| compound | symmetry | system | functional | remark | result |
|---|---|---|---|---|---|
| Co⁻ formation from gaseous Co(OAc) by electron attachment with loss of neutral OAc | - | - | B2GP-PLYP-D3(BJ)//ωB97X-D3(BJ) | not checked against measurements; spin-contaminated; an electronic state is unsure | thermochemical threshold energy at 0 K 2.43 eV |
| gas-phase reaction GeF2(OH)2⁻ → GeF2(OH) + OH⁻ | - | - | ωB97M-V//ωB97X-D3(BJ) | not checked against measurements | dissociation energy at 0 K 3.44 eV |
| a single Ni adatom on bare TiN(100) | - | - | r²SCAN+rVV10 | - | distance to the nearest N atom (at the easiest hop's saddle) 2.15 Å; height above the clean surface's outermost atom (at the easiest hop's saddle) 1.55 Å; Bader charge (at the easiest hop's saddle) -0.12 e; magnitude of its Hirshfeld spin moment (at the easiest hop's saddle) 0.62 μB |
| RuAl (ruthenium aluminide) | Pm-3m, no. 221 | vacancy-mediated nickel diffusion, on Ru's site, paired with a vacancy of Ru | r2SCAN | - | Bader charge of Ni (at the transition state) -1.03 e; magnetic moment of Ni (at the transition state) 0.0 μB; relaxation volume (at the transition state) -0.5 Å³; shortest Ni-Al distance (at the transition state) 2.58 Å; shortest Ni-Ru distance (at the transition state) 2.86 Å |
| α-cristobalite SiO2(101) with 4.9 single silanols per nm² | - | Si atom (in C7H9O2Si; bonded to 2 O and C, and to O of the surface) of the adsorbed product of the step O-SiPh(OMe)2* + H2O → O-SiPh(OH)(OMe)* + MeOH (earlier: SiPh(OMe)3 binds at O-H and loses OMe as MeOH), coverage 0.61 per nm² | r²SCAN ΔSCF on r²SCAN+rVV10 geometries | not checked against measurements; the product may have lower forms | core-level Si 2p3/2 binding-energy shift (relative to Si bonded to 3 O and C in gaseous SiPh(OMe)3) 0.58 eV; initial-state part of the Si 2p3/2 shift (relative to Si bonded to 3 O and C in gaseous SiPh(OMe)3) 1.14 eV; final-state (screening) part of the Si 2p3/2 shift (relative to Si bonded to 3 O and C in gaseous SiPh(OMe)3) -0.56 eV |
| formation of the loosely bound complex C(OH)2⁻ and a free O atom by DEA to CO(OH)2 in the gas phase | - | parent molecule: carbonic acid | B2GP-PLYP-D3(BJ)//ωB97X-D3(BJ) | not checked against measurements | thermochemical threshold energy at 0 K 5.05 eV |
| gas-phase addition of H2 to WOF4 to form WH(OH)F4 | - | - | transition-state theory with Eckart tunneling on PW6B95-D3(BJ)//ωB97X-D3(BJ) | not checked against measurements; may be far slower at low pressure | log10 of the rate constant in cm³ molecule⁻¹ s⁻¹ (100 °C, high-pressure limit) -38.5; log10 of the rate constant in cm³ molecule⁻¹ s⁻¹ (200 °C, high-pressure limit) -33.0; log10 of the rate constant in cm³ molecule⁻¹ s⁻¹ (300 °C, high-pressure limit) -29.3; log10 of the rate constant in cm³ molecule⁻¹ s⁻¹ (400 °C, high-pressure limit) -26.7 |
| the gas-phase dissociation TiCl3(OEt)⁻ → TiCl2(OEt) + Cl⁻ | - | - | ωB97M-V//ωB97X-D3(BJ) | not checked against measurements | dissociation energy at 0 K 2.63 eV |
| individual Cu adatom on Cu(111) with a 25% monolayer coverage of S | - | - | r²SCAN+rVV10 | the added element's arrangement is assumed | distance to the nearest Cu atom (at the easiest hop's saddle) 2.43 Å; height above the clean surface's outermost atom (at the easiest hop's saddle) 0.21 Å; Bader charge (at the easiest hop's saddle) 0.48 e; magnitude of its Hirshfeld spin moment (at the easiest hop's saddle) 0.00 μB |
| amorphous In-Ga-Zn oxide (In:Ga:Zn = 1:3:6) | - | Zn atom (bonded to 4 O; 3.39 Å from the defect) at an O vacancy (charge 0; the missing O was bonded to 2 Ga and 2 Zn; nearest metals Ga at 1.4 Å, Ga at 1.6 Å, Zn at 2.1 Å, Zn at 2.5 Å and Zn at 3.3 Å) | LAK on r²SCAN geometries | such values missed their lab check; a learned potential made the glass | quadrupole coupling C_Q of ⁶⁷Zn 25.3 MHz |
| a-HfO2 slab with 6.7 surface OH per nm² | - | reaction O-H* + SiMe2(tBu)(NMe2) → O-SiMe2(tBu)* + HNMe2 (SiMe2(tBu)(NMe2) = (tert-butyl)(dimethylamino)dimethylsilane), 1.19 nm² cell, gas at 10 Pa | transition-state theory on r²SCAN+rVV10 | this method missed its lab check on sticking probabilities; one patch of a glass that a learned potential made | log10 of the net rate per site in s⁻¹, ignoring competing reactions (150 °C) -7.6; log10 of the net rate per site in s⁻¹, ignoring competing reactions (250 °C) -6.9; log10 of the net rate per site in s⁻¹, ignoring competing reactions (350 °C) -6.5; log10 of the net rate per site in s⁻¹, ignoring competing reactions (450 °C) -6.2 |
| sinoite (disilicon dinitride oxide) | - | V_O-H_i associate, charge -1, C1 symmetry | r2SCAN | - | bond length H-Si (at the defect) 1.549 Å; net spin moment 0 μB |